First-principles data

monoclinic MgScZn₃ (space group No. 11), neutral scandium self-interstitial, pure-element reservoirs, 40-atom supercell | PET-OMAD-S (machine-learned potential) | E_f: 1.46 eV
trigonal As₂HfMn (space group No. 164) | PET-OMat-S (machine-learned potential) | Hill-averaged shear modulus GH: 49.33 GPa | VRH Young's modulus: 120.9 GPa | elastic stiffness c11: 133.9 GPa | elastic stiffness c12: 47.15 GPa | elastic stiffness c13: 50.35 GPa | elastic stiffness c33: 102.2 GPa
tetragonal Cs₄O₄Ru (space group No. 87), nitrogen atom occupying an oxygen lattice site, substitution level 1/16 | DFT (PBEsol) (remark: not the ground state) | total spin moment per cell: 7 Bohr magnetons | highest spin moment of any atom: 1.047 Bohr magnetons
hexagonal Mo₃N₄Ru (space group No. 187), manganese atom occupying a molybdenum lattice site (site 4 of 4), Mn doping level: 5.56% | PBEsol+DMFT | max. long-lived d moment (PM state): 3.452 Bohr magnetons | largest unscreened (instantaneous) d-shell local moment: 3.700 Bohr magnetons
tetragonal CCrNNb (space group No. 123), neutral chromium on the niobium site, 32 atoms/cell | DFT (PBEsol) | mean outward displacement of first-shell atoms from the defect site: -0.056 Å | max. displacement of host atoms: 0.061 Å
Mn2AlSi (space group I4/mmm) | DFT (PBEsol) | calculated bandgap energy: 0.00 eV
tetragonal AgAuH₆Rb₂(100) surface (space group No. 139), film thickness 8.7 Å | DFT (LDA) | calculated Eg^dir: 2.842 eV
monoclinic Ag₂Au₄Sn₃ (space group No. 12) | DFT (PBEsol) | volume: 19.7 Å³ per atom
tetragonal Se₄Ti₅(101) surface (space group No. 87), film thickness 6.5 Å | DFT (LDA) | calculated bandgap energy: 0.00 eV
Al2PAs (space group P-6m2), (11-20) surface, 10.9 Å film | MVS (remark: doubtful) | near-Fermi-level density of states (DOS, window half-width ≈ 0.2 eV): 0.140 states/eV per atom
tetragonal Au₃Ga₄La₂Zn (space group No. 115), indium atom occupying a gallium lattice site (site 1 of 3), substitution level 1/16 | PET-OMat-S (machine-learned potential) | energy of substitution: 0.37 eV
orthorhombic BaHg₂ (space group No. 74), neutral barium vacancy defect, 24 atoms/cell | DFT (r2SCAN) | mean outward displacement of first-shell atoms from the defect site: -0.042 Å | max. displacement of host atoms: 0.171 Å
monoclinic Ga₃In₁₂N₁₃Si₂ (space group No. 5), long dopant–dopant distance | DFT (PBEsol) | total spin moment per cell: 1.93 Bohr magnetons | highest spin moment of any atom: 0.219 Bohr magnetons | E_int of the pair (< 0 for attraction): -0.582 eV
tetragonal AgSc₄Zr(110) surface (space group No. 123), film thickness 9.0 Å | DFT (PBEsol) | near-Fermi-level density of states (DOS, window half-width ≈ 0.2 eV): 1.688 states/eV per atom
monoclinic I₆MgPb₂ (space group No. 12), freestanding sheet, 3-layer slab | HSE06+D3 | cleavage energy Ecl: 0.12 J m-2
tetragonal ordered Ta₀.₂₅Nb₀.₇₅Ru(110) surface (space group No. 123), film thickness 6.4 Å | hybrid DFT (HSE06) | calculated bandgap energy: 0.00 eV
tetragonal Rh₂TaZn (space group No. 139) | DFT (PBEsol) | formation energy from the elements: -0.59 eV per atom
Pb6S2Se3Te (space group Pm) | DFT (r2SCAN) | cell length a: 7.552 Å | b: 4.362 Å | cell length c: 10.68 Å
Ni2Mo3O8 (space group P63mc), Sb substituting for Mo, 1 in 6 | PBEsol+DMFT | max. long-lived d moment (PM state): 1.919 Bohr magnetons | largest unscreened (instantaneous) d-shell local moment: 1.948 Bohr magnetons
Pd2Ni3 (space group R-3m), (10-11) surface, 6.8 Å film | DFT (r2SCAN) | near-Fermi-level density of states (DOS, window half-width ≈ 0.2 eV): 1.000 states/eV per atom | spin polarisation of the electronic states near the Fermi level: -58.32 % | highest spin moment of any atom: 0.976 Bohr magnetons
hexagonal Al₃Hf₃Ni₂Pd (space group No. 189) | DFT (r2SCAN) | cell length a: 6.941 Å | cell length c: 3.474 Å | density ρ: 9.626 g/cm3 | average distance from each atom to its closest neighbor: 2.603 Å | separation of the closest pair of atoms: 2.521 Å
orthorhombic In₄LaPd₂Y (space group No. 38) | MACE-MPA-0 (machine-learned potential) | formation energy from the elements: -0.67 eV per atom
monoclinic Ga₂GeSr₂ (space group No. 12), neutral interstitial krypton, pure-element reservoirs, 30-atom supercell | DFT (LDA) (remark: doubtful: it includes the strain energy of another functional's geometry) | E_f: 2.39 eV
monoclinic Ge₄MoRu (space group No. 11) | DFT (r2SCAN) | formation energy from the elements: -0.08 eV per atom
orthorhombic ordered KNa₀.₅Li₁.₅NiO₂ (space group No. 21) | LDA+U | magnetization M: 0.17 Bohr magnetons per atom
tetragonal AgMg₄Sc₃ (space group No. 123), titanium atom occupying a scandium lattice site (14-fold site), substitution level 1/12 | hybrid DFT (HSE06) (remark: doubtful: the cells may be in different spin or electronic states, so their differences needn't come from the stated change) | near-Fermi-level density of states (DOS, window half-width ≈ 0.4 eV): 0.504 states/eV per atom
monoclinic CoITe (space group No. 11) | hybrid DFT (HSE06) (remark: doubtful: it includes the strain energy of another functional's geometry) | formation energy from the elements: -0.27 eV per atom
monoclinic Cd₅Se₇Zn₂ (space group No. 8), sulfur atom occupying a selenium lattice site (site 1 of 7), substitution level 1/21 | N12 (remark: doubtful: it includes the strain energy of another functional's geometry) | energy of substitution: -0.06 eV
orthorhombic GaHf₂Sb₂Zr₄ (space group No. 38) | DFT (PBEsol) | near-Fermi-level density of states (DOS, window half-width ≈ 0.4 eV): 0.440 states/eV per atom | Hill-averaged shear modulus GH: 65.52 GPa | VRH Young's modulus: 167.4 GPa | Γ-point frequency of the computational cell's topmost phonon branch: 269.8 1/cm | enthalpy of mixing ΔH_mix from the P6̄2m end members Hf₆GaSb₂ and Zr₆GaSb₂: -27.43 meV atom⁻¹ | Poisson's ratio (Voigt–Reuss–Hill average): 0.277
tetragonal Al₉NbTa₂ (space group No. 139), neutral niobium vacancy defect, pure-element reservoirs, 48-atom supercell | hybrid DFT (HSE06) (remark: doubtful: it includes the strain energy of another functional's geometry) | E_f: 3.06 eV
LaNi6Ge4 (space group P-6m2), As substituting for Ge (9-fold site), 1 in 12 | optB88-vdW (remark: doubtful: it includes the strain energy of another functional's geometry) | energy of substitution: 0.02 eV
tetragonal AuLa₂Rh₃Sb₄ (space group No. 115), neutral gold on the antimony site (site 3 of 3), pure-element reservoirs, 30-atom supercell | r2SCAN+SOC (remark: doubtful: it includes the strain energy of another functional's geometry) | E_f: 1.51 eV